[HSE06 on r2SCAN geometries] reduced-density amorphous InGaZnO4 (ρ = 5.24 g cm⁻³), O atom (bonded to 2 Ga and 1 Zn; 3.96 Å from the defect) at interstitial H (charge -1; as a hydroxyl; nearest metals Zn at 2.5 Å, In at 2.5 Å, In at 2.6 Å, Zn at 2.6 Å and In at 3.6 Å) (remark: such values missed their lab check; a learned potential made the glass; metals trap two of the electrons, and in HSE06 such forms are almost never as stable as charge +1; includes a lasting rearrangement of the glass): NQCC C_Q for ¹⁷O = 5.68 MHz